1. InCaAs [P6₃/mmc]: DFT (LDA) (remark: doubtful) electronic density of states near the Fermi level (within about 0.2 eV) 0.482 states/eV per atom
2. NbTaP₂ [Pmm2]: DFT (r2SCAN) electronic density of states near the Fermi level (within about 0.2 eV) 0.168 states/eV per atom
3. ZrCuLa₂S₆ [Fm-3m]: DFT-PBEsol electronic density of states near the Fermi level (within about 0.2 eV) 0.289 states/eV per atom
4. AlB₂N₂P [Cm]: DFT-PBEsol electronic density of states near the Fermi level (within about 0.2 eV) 0.102 states/eV per atom
5. Co₂FeSi₆ [P-3m1]: DFT-PBEsol electronic density of states near the Fermi level (within about 0.2 eV) 0.520 states/eV per atom
6. CoFe₃ [P4/mmm]: DFT (r2SCAN) electronic density of states near the Fermi level (within about 0.2 eV) 0.365 states/eV per atom, average electron speed at the Fermi level 5.611 10⁵ m/s, spin polarization P close to the Fermi level -29.12 %, largest atomic spin magnetic moment 2.804 Bohr magnetons
7. HfSi3C2Ge2 [P3m1], at 6 GPa: rSCAN electronic density of states near the Fermi level (within about 0.2 eV) 0.396 states/eV per atom
8. PbGeAs2 [R3m]: DFT-PBEsol electronic density of states near the Fermi level (within about 0.2 eV) 0.409 states/eV per atom